DFT results

Q: What does r²SCAN give for tetragonal Sr2Pd4SnSi3 [P-4m2, #115]?
A: The calculated Eg^SOC is 0.00 eV.